{"compound": "O_i near the a-HfO2/a-SiO2 interface", "system": "6.0 Å from interface 1 in a-HfO2, bonded to 2 O for q = +2 and to 3 Hf for q = -2", "method": "HSE06 hybrid DFT", "remark": "one site in one model; the defect moves or rebonds away from this site; its depth differs with its charge; this method missed its lab check", "isotropic O-17 hyperfine coupling of the atom with the most spin (charge state -1) [MHz]": -52.6}
{"compound": "Ga on Si's site near the interface of amorphous SiO2 on amorphous InGaZnO4", "system": "0.3 Å into the amorphous SiO2 from interface 2, at a site bonded to 4 O", "method": "HSE06 hybrid DFT", "remark": "one site in one model; this method missed its lab check", "isotropic O-17 hyperfine coupling of the atom with the most spin (charge state 0) [MHz]": -60.3}
{"compound": "O_i near the a-ZrO2/a-Al2O3 interface", "system": "4.3 Å past interface 1 into the amorphous ZrO2, for q = +2 bound to 1 O + 2 Zr, for q = -2 bound to 3 Zr", "method": "HSE06 hybrid DFT", "remark": "one site in one model; this method missed its lab check", "isotropic O-17 hyperfine coupling of the atom with the most spin (charge state -1) [MHz]": -60.7}
{"compound": "tin on the indium site with added fluorine near the interface of a-HfO2 on a-In2O3", "system": "3.0 Å into the a-In2O3 from interface 1", "method": "HSE06 hybrid DFT", "remark": "one site in one model; this method missed its lab check", "isotropic O-17 hyperfine coupling of the atom with the most spin (charge state +1) [MHz]": -36.7}